With PBEsol on HSE06 bands+SOC, we obtain for Al₂InN₃ (P3m1) a spherically averaged electron mobility μ_n (300 K) of 858.8 cm2/V·s, a basal-plane electron mobility at 300 K of 788.4 cm2/V·s, a μ_e along c at 300 K of 999.5 cm2/V·s, a μ_e along the stress axis at 300 K of 999.5 cm2/V·s, an electron mobility μ_e at 300 K averaged over directions normal to the stress axis of 788.4 cm2/V·s and a directionally averaged hole mobility at 300 K of 27.36 cm2/V·s.

Calculations on ordered SrS₀.₇₅Se₀.₂₅ (Pm3̄m) with PBEsol on HSE06 bands+SOC yield a spherically averaged electron mobility μ_n (300 K) of 48.90 cm2/V·s.

With PBEsol on HSE06 bands+SOC, we obtain for half-Heusler PdYSb (F4̄3m) a spherically averaged electron mobility μ_n (300 K) of 117.6 cm2/V·s, a 300 K electron mobility averaged within the strain plane of 117.6 cm2/V·s, a μ_e,⊥(300 K) along the strain-plane normal of 117.6 cm2/V·s, a directionally averaged hole mobility at 300 K of 1269 cm2/V·s, a mean in-plane hole mobility at 300 K (plane of strain) of 1269 cm2/V·s and a hole mobility perpendicular to the strained plane at 300 K of 1269 cm2/V·s.

With PBEsol on HSE06 bands+SOC, we obtain for ordered Ga₀.₅Al₀.₅N (R3m) ((0001) plane strained biaxially by +2.4%) a spherically averaged electron mobility μ_n (300 K) of 1323 cm2/V·s, a 300 K electron mobility averaged within the strain plane of 1418 cm2/V·s, a μ_e,⊥(300 K) along the strain-plane normal of 1131 cm2/V·s, a directionally averaged hole mobility at 300 K of 34.99 cm2/V·s, a mean in-plane hole mobility at 300 K (plane of strain) of 34.72 cm2/V·s and a hole mobility perpendicular to the strained plane at 300 K of 35.53 cm2/V·s. Measurements on Ga0.5Al0.5N (alloy, P63mc) find an electron mobility of 74 cm²/(V s) (film, 4.4e+18 carriers per cm³, n-type, Si-In co-doped). Measurements on Ga0.5Al0.5N (alloy, wurtzite, P63mc) find a hole mobility of 2.7 cm²/(V s) (film, 2.2e+17 carriers per cm³, p-type, Mg-doped, on AlN/sapphire template).

Calculations on ordered Mg₀.₅Zn₀.₅Se (R3m) with PBEsol on HSE06 bands+SOC yield a spherically averaged electron mobility μ_n (300 K) of 474.5 cm2/V·s, a basal-plane electron mobility at 300 K of 494.5 cm2/V·s, a μ_e along c at 300 K of 434.6 cm2/V·s, a directionally averaged hole mobility at 300 K of 33.48 cm2/V·s, a μ_h in the basal plane at 300 K of 40.63 cm2/V·s and a hole mobility along the c axis at 300 K of 19.16 cm2/V·s.

With PBEsol on HSE06 bands+SOC, we obtain for LiYTe2 (I41/amd) a spherically averaged electron mobility μ_n (300 K) of 78.67 cm2/V·s, a basal-plane electron mobility at 300 K of 101.9 cm2/V·s, a μ_e along c at 300 K of 32.16 cm2/V·s, a directionally averaged hole mobility at 300 K of 90.93 cm2/V·s, a μ_h in the basal plane at 300 K of 85.11 cm2/V·s and a hole mobility along the c axis at 300 K of 102.6 cm2/V·s.

With PBEsol on HSE06 bands+SOC, we obtain for ordered Si₀.₅Ge₀.₅ (P4̄m2) (+2% strain applied along the [100] axis) (remark: doubtful) a spherically averaged electron mobility μ_n (300 K) of 944.6 cm2/V·s, a μ_e along the stress axis at 300 K of 1616 cm2/V·s, an electron mobility μ_e at 300 K averaged over directions normal to the stress axis of 608.9 cm2/V·s, a directionally averaged hole mobility at 300 K of 2584 cm2/V·s, a μ_h along the stress axis at 300 K of 983.6 cm2/V·s and an average hole mobility perpendicular to the stress at 300 K of 3384 cm2/V·s.

With PBEsol on HSE06 bands+SOC, we obtain for germanium disulphide (P4₂/nmc) (shear strain of +3.6% between the [100] and [001] directions) (remark: doubtful) a spherically averaged electron mobility μ_n (300 K) of 293.5 cm2/V·s.

Calculations on ordered In₀.₂₅Ga₀.₇₅N (Amm2) ((001) plane strained biaxially by -2%) with PBEsol on HSE06 bands+SOC yield a spherically averaged electron mobility μ_n (300 K) of 2210 cm2/V·s, a 300 K electron mobility averaged within the strain plane of 2243 cm2/V·s, a μ_e,⊥(300 K) along the strain-plane normal of 2144 cm2/V·s, a directionally averaged hole mobility at 300 K of 146.8 cm2/V·s, a mean in-plane hole mobility at 300 K (plane of strain) of 177.4 cm2/V·s and a hole mobility perpendicular to the strained plane at 300 K of 85.48 cm2/V·s.

With PBEsol on HSE06 bands+SOC, we obtain for ordered In₀.₂₅Al₀.₇₅N (Pm) ((010) plane strained biaxially by +2%) a spherically averaged electron mobility μ_n (300 K) of 739.6 cm2/V·s, a 300 K electron mobility averaged within the strain plane of 738.4 cm2/V·s, a μ_e,⊥(300 K) along the strain-plane normal of 742.1 cm2/V·s, a directionally averaged hole mobility at 300 K of 46.21 cm2/V·s, a mean in-plane hole mobility at 300 K (plane of strain) of 13.22 cm2/V·s and a hole mobility perpendicular to the strained plane at 300 K of 112.2 cm2/V·s.

Calculations on wurtzite zinc monosulfide with PBEsol on HSE06 bands+SOC yield a spherically averaged electron mobility μ_n (300 K) of 434.6 cm2/V·s, a basal-plane electron mobility at 300 K of 422.3 cm2/V·s, a μ_e along c at 300 K of 459.0 cm2/V·s, a directionally averaged hole mobility at 300 K of 37.03 cm2/V·s, a μ_h in the basal plane at 300 K of 41.39 cm2/V·s and a hole mobility along the c axis at 300 K of 28.30 cm2/V·s. In experiments on ZnS (phase not stated), the electron mobility is 165 cm²/(V s) (300 K, undoped) and the hole mobility is 10 cm²/(V s) (300 K, high-purity). In experiments on ZnS (wurtzite, P63mc), the electron mobility is 165 cm²/(V s) (along c, drift mobility). In experiments on ZnS (α, wurtzite, P63mc), the electron mobility is 165 cm²/(V s) (in the basal plane). In experiments on ZnS (β, zincblende, F-43m), the hole mobility is 10 cm²/(V s).

Calculations on half-Heusler SnRhNb with PBEsol on HSE06 bands+SOC yield a spherically averaged electron mobility μ_n (300 K) of 713.8 cm2/V·s and a directionally averaged hole mobility at 300 K of 177.0 cm2/V·s.

With PBEsol on HSE06 bands+SOC, we obtain for carborundum (Pnnm) a spherically averaged electron mobility μ_n (300 K) of 1904 cm2/V·s and a directionally averaged hole mobility at 300 K of 803.4 cm2/V·s. When SiC (6H, P63mc) is measured, the hole mobility is 40 cm²/(V s) (300 K, drift mobility). When SiC (phase not stated) is measured, the electron mobility is 1000 cm²/(V s).

With PBEsol on HSE06 bands+SOC, we obtain for zinc blende magnesium selenide a spherically averaged electron mobility μ_n (300 K) of 313.4 cm2/V·s.

Calculations on ordered W₀.₅Mo₀.₅S₂ (P6̄m2) ((0001) plane strained biaxially by +1.5%) with PBEsol on HSE06 bands+SOC yield a spherically averaged electron mobility μ_n (300 K) of 257.9 cm2/V·s, a 300 K electron mobility averaged within the strain plane of 386.9 cm2/V·s, a μ_e,⊥(300 K) along the strain-plane normal of 0.050 cm2/V·s, a directionally averaged hole mobility at 300 K of 781.8 cm2/V·s, a mean in-plane hole mobility at 300 K (plane of strain) of 947.9 cm2/V·s and a hole mobility perpendicular to the strained plane at 300 K of 449.6 cm2/V·s.

Calculations on chalcopyrite silver indium disulfide (I4̄2d) ((001) plane strained biaxially by -4.5%) with PBEsol on HSE06 bands+SOC yield a spherically averaged electron mobility μ_n (300 K) of 540.4 cm2/V·s, a 300 K electron mobility averaged within the strain plane of 538.2 cm2/V·s, a μ_e,⊥(300 K) along the strain-plane normal of 544.8 cm2/V·s, a directionally averaged hole mobility at 300 K of 31.18 cm2/V·s, a mean in-plane hole mobility at 300 K (plane of strain) of 31.56 cm2/V·s and a hole mobility perpendicular to the strained plane at 300 K of 30.44 cm2/V·s. As measured, AgInS2 (I-42d) has an electron mobility of 150 cm²/(V s) (single crystal, 4e+15 carriers per cm³, n-type, annealed under minimum S or Se pressure).

Calculations on LiBaAs (P-6m2) with PBEsol on HSE06 bands+SOC yield a spherically averaged electron mobility μ_n (300 K) of 176.1 cm2/V·s, a basal-plane electron mobility at 300 K of 118.6 cm2/V·s, a μ_e along c at 300 K of 291.2 cm2/V·s, a directionally averaged hole mobility at 300 K of 72.92 cm2/V·s, a μ_h in the basal plane at 300 K of 33.62 cm2/V·s and a hole mobility along the c axis at 300 K of 151.5 cm2/V·s.

Calculations on ordered CaS₀.₅Se₀.₅ (P4̄m2) with PBEsol on HSE06 bands+SOC yield a spherically averaged electron mobility μ_n (300 K) of 70.33 cm2/V·s, a basal-plane electron mobility at 300 K of 68.34 cm2/V·s and a μ_e along c at 300 K of 74.29 cm2/V·s.

With PBEsol on HSE06 bands+SOC, we obtain for PtSnS₄ (P3̄m1) (at 1 GPa) a spherically averaged electron mobility μ_n (300 K) of 142.9 cm2/V·s, a basal-plane electron mobility at 300 K of 152.4 cm2/V·s and a μ_e along c at 300 K of 123.8 cm2/V·s.

With PBEsol on HSE06 bands+SOC, we obtain for MgInGaO4 (R3m) a spherically averaged electron mobility μ_n (300 K) of 254.5 cm2/V·s, a basal-plane electron mobility at 300 K of 276.0 cm2/V·s, a μ_e along c at 300 K of 211.6 cm2/V·s, a 300 K electron mobility averaged within the strain plane of 276.0 cm2/V·s and a μ_e,⊥(300 K) along the strain-plane normal of 211.6 cm2/V·s.

With PBEsol on HSE06 bands+SOC, we obtain for ordered Sc₀.₅Al₀.₅N (R3̄m) a spherically averaged electron mobility μ_n (300 K) of 527.5 cm2/V·s, a basal-plane electron mobility at 300 K of 516.6 cm2/V·s, a μ_e along c at 300 K of 549.2 cm2/V·s, a directionally averaged hole mobility at 300 K of 350.9 cm2/V·s, a μ_h in the basal plane at 300 K of 197.2 cm2/V·s and a hole mobility along the c axis at 300 K of 658.4 cm2/V·s.

Calculations on ordered In₀.₅Al₀.₅P₀.₅As₀.₅ (R3m) ((0001) plane strained biaxially by +3%) with PBEsol on HSE06 bands+SOC yield a spherically averaged electron mobility μ_n (300 K) of 2606 cm2/V·s, a 300 K electron mobility averaged within the strain plane of 2819 cm2/V·s, a μ_e,⊥(300 K) along the strain-plane normal of 2181 cm2/V·s and a mean in-plane hole mobility at 300 K (plane of strain) of 64.06 cm2/V·s.

With PBEsol on HSE06 bands+SOC, we obtain for Zn₃S₂Te (P3m1) ((0001) plane strained biaxially by -0.5%) a spherically averaged electron mobility μ_n (300 K) of 462.0 cm2/V·s, a 300 K electron mobility averaged within the strain plane of 447.4 cm2/V·s, a μ_e,⊥(300 K) along the strain-plane normal of 491.1 cm2/V·s, a directionally averaged hole mobility at 300 K of 110.1 cm2/V·s, a mean in-plane hole mobility at 300 K (plane of strain) of 164.2 cm2/V·s and a hole mobility perpendicular to the strained plane at 300 K of 1.876 cm2/V·s.

With PBEsol on HSE06 bands+SOC, we obtain for wurtzite BeSe (P63mc) (+1.5% biaxial strain in the (11-20) plane) (remark: doubtful) a spherically averaged electron mobility μ_n (300 K) of 191.1 cm2/V·s, a 300 K electron mobility averaged within the strain plane of 233.5 cm2/V·s, a μ_e,⊥(300 K) along the strain-plane normal of 106.4 cm2/V·s and a hole mobility perpendicular to the strained plane at 300 K of 497.3 cm2/V·s.